We ran r2SCAN on decohesion at a (111) layer of gallium atoms substituting for iridium in cubic Ir (iridium) [Fm-3m] (3.91 Ga atoms/nm² (1 per 4 primitive surface cells), charge-neutral supercell, cleaved between atomic layers 2.22 Å apart) and found that its normal traction Tn at rigid opening δ = 0.25 Å is 34.1 GPa, its normal traction Tn at rigid opening δ = 0.45 Å is 39.3 GPa, its normal traction Tn at rigid opening δ = 0.65 Å is 36.2 GPa, its normal traction Tn at rigid opening δ = 0.9 Å is 28.4 GPa, its normal traction Tn at rigid opening δ = 1.4 Å is 14.6 GPa and its normal traction Tn at rigid opening δ = 2.2 Å is 4.23 GPa.